Calculated properties

When rhombohedral Mo2Cr3Fe [R-3m] (at 4 GPa) is calculated with PET-OMat-S (machine-learned potential), the lowest optical phonon at the zone centre (negative if imaginary) is 137.3 cm⁻¹.

We ran DFT-r2SCAN on tetragonal Al2Se5 [I4/m] and found that its lowest optical phonon at the zone centre (negative if imaginary) is 93.56 cm⁻¹, its mean electronic relative permittivity is 8.181, its long-wavelength refractive index (mean over directions) is 2.860 and its birefringence (extraordinary less ordinary index) is -0.723.

When AgNaSn2Br6 [R3] is calculated with DFT-r2SCAN, the lowest optical phonon at the zone centre (negative if imaginary) is 29.57 cm⁻¹.

When tetragonal Cs2PbH4 [I4/mmm] is calculated with DFT-HSE06, the lowest optical phonon at the zone centre (negative if imaginary) is -1149 cm⁻¹.

When trigonal RuNiCu [P3m1] is calculated with DFT-r2SCAN, the lowest optical phonon at the zone centre (negative if imaginary) is 111.4 cm⁻¹.

We ran PET-MAD-S 1.6 (machine-learned potential) on trigonal MoSiGe [P3_212] and found that its lowest optical phonon at the zone centre (negative if imaginary) is 157.5 cm⁻¹.

When trigonal CdPbSeTe [P3m1] is calculated with rVV10, the lowest optical phonon at the zone centre (negative if imaginary) is 10.19 cm⁻¹.

When rhombohedral ordered Hg0.25Zn0.75Se0.5Te0.5 [R3m] is calculated with MACE-MPA-0 (machine-learned potential), the lowest optical phonon at the zone centre (negative if imaginary) is 25.09 cm⁻¹.

We ran DFT-PBEsol on ScZr2MgN [P4/mmm] (+2.4% biaxial strain in the (001) plane, other dimensions held) and found that its lowest optical phonon at the zone centre (negative if imaginary) is 172.9 cm⁻¹.

When orthorhombic SbNS2Cl6 [Immm] (at 0.5 GPa) is calculated with PET-OMat-S+D3(BJ) (machine-learned potential), the lowest optical phonon at the zone centre (negative if imaginary) is -44.01 cm⁻¹.

We ran PET-MAD-S 1.6 (machine-learned potential) on tetragonal ThSiSe [I4/mmm] (+4.5% shear strain between [110] and [001]) and found that its lowest optical phonon at the zone centre (negative if imaginary) is -89.05 cm⁻¹.

When hexagonal Ta2Mo3C2N3 [P-6m2] is calculated with MACE-MPA-0 (machine-learned potential), the lowest optical phonon at the zone centre (negative if imaginary) is 61.67 cm⁻¹.

When LaAgSi [I41md] (+2.4% biaxial strain in the (001) plane) is calculated with DFT-HSE06, the lowest optical phonon at the zone centre (negative if imaginary) is 58.89 cm⁻¹.

We ran DFT-r2SCAN on monoclinic ordered Ga0.75Al0.25N [Cm] and found that its lowest optical phonon at the zone centre (negative if imaginary) is 114.5 cm⁻¹.

When LiSr2CuO4 [P4/mmm] is calculated with HSE03+SOC, the lowest optical phonon at the zone centre (negative if imaginary) is 105.9 cm⁻¹.

We ran DFT-PBEsol on rhombohedral MgIn2SnO6 [R3] (-0.5% uniaxial strain along [1-100]) and found that its lowest optical phonon at the zone centre (negative if imaginary) is 133.4 cm⁻¹, its mean electronic relative permittivity is 4.503 and its long-wavelength refractive index (mean over directions) is 2.122.

When Ba2Ag2SeTeCl2 [P4mm] is calculated with DFT-PBEsol, the lowest optical phonon at the zone centre (negative if imaginary) is 13.78 cm⁻¹, the mean electronic relative permittivity is 6.692 and the long-wavelength refractive index (mean over directions) is 2.587.

When monoclinic CsLiCd3O4 [Cm] is calculated with DFT-r2SCAN, the lowest optical phonon at the zone centre (negative if imaginary) is 57.10 cm⁻¹.

When cubic LiYNiSi [F-43m] (on the lattice of LiYPdSi) is calculated with DFT (LDA), the lowest optical phonon at the zone centre (negative if imaginary) is 129.9 cm⁻¹.

When tetragonal Ti2FeH2 [I4/mmm] is calculated with DFT-PBEsol, the lowest optical phonon at the zone centre (negative if imaginary) is 191.8 cm⁻¹.

When MgTe [R3m] is calculated with DFT-PBEsol, the lowest optical phonon at the zone centre (negative if imaginary) is 33.17 cm⁻¹, the mean lattice thermal conductivity at 300 K is 7.744 W/(m K), the lattice thermal conductivity across the c axis at 300 K is 7.764 W/(m K), the lattice thermal conductivity along the c axis at 300 K is 7.703 W/(m K) and the mean lattice thermal conductivity at 300 K with a single isotope of each element is 7.948 W/(m K).

We ran DFT-HSE06 on tetragonal Zr3ScAg4 [I4mm] and found that its lowest optical phonon at the zone centre (negative if imaginary) is 68.29 cm⁻¹.

We ran DFT-HSE06 on monoclinic BaAu2SnS2Se2 [C2] and found that its lowest optical phonon at the zone centre (negative if imaginary) is 33.10 cm⁻¹.

When tetragonal Ba2MnZn2Sb2O2 [I4/mmm] is calculated with PET-OMat-S (machine-learned potential), the lowest optical phonon at the zone centre (negative if imaginary) is 43.10 cm⁻¹.